DFT results

Formula & System & Functional & Remark & Result \\
\hline
the reaction 2 MoOF4(g) + 6 HI(g) → Mo(s) + MoO2F2(g) + 3 I2(g) + 6 HF(g) & - & RPBE//rev-vdW-DF2 & this method missed its lab check, putting depositions too far uphill & electronic reaction energy ΔE_r 2.03 eV; ΔG at 200 °C with each gas at 1 bar 1.22 eV; ΔG at 300 °C with each gas at 1 bar 0.96 eV; ΔG at 400 °C with each gas at 1 bar 0.70 eV \\
Si–O bond-breaking step in the wet etching of SiO2 (modeled by the Si(OH)2F-OSi(OH)3 cluster) by aqueous HF with HCl & 1 M pre-complexed etchant, +3 explicit H2O, associative route & LC-ωPBE-D3(BJ)/SMD//B3LYP-D4 & this method missed its lab check; in ωB97M-V/SMD it lies below a neighboring minimum, so is no barrier from that side & ΔG‡(TS2, H transfer) measured from the separated reactants at 25 °C 22.8 kJ mol⁻¹ \\